First-principles data

Crystal & Case & Functional & Remark & Result \\
\hline
clean GaAs(110) surface & surface As atom (bonded to 3 Ga, and to C of the adsorbate; 0.4 Å below the adsorbate-free surface's top heavy atom) beside intact adsorbed hexafluoroacetylacetone (enol), surface coverage 0.74 nm⁻² & HSE06 ΔSCF on r2SCAN+rVV10 geometries & its lab check passed, but had no case like this & binding energy offset of the arsenic 3d5/2 photoemission peak from the substrate's own peak 0.60 eV \\
monoclinic HfO2(-111) fluorinated to 18.3 F atoms/nm² & As atom (bonded to 3 H, and to Hf of the surface) of intact adsorbed AsH3, surface coverage 0.76 nm⁻² & PBEsol ΔSCF on r2SCAN+rVV10 geometries & not checked against measurements; the surface is metastable, as it has a lower form; a bond of the surface opens & XPS chemical shift of As 3d5/2 vs. As bonded to 3 H in AsH3(g) 0.17 eV \\
bare In0.5Ga0.5As(110) & As atom (bonded to 3 H, and to Ga of the surface) of intact adsorbed AsH3, coverage 0.69 per nm² & PBEsol ΔSCF on r2SCAN+rVV10 geometries & not checked against measurements; the alloy is an ordered stand-in & XPS chemical shift of As 3d5/2 vs. As bonded to 3 H in AsH3(g) -1.08 eV \\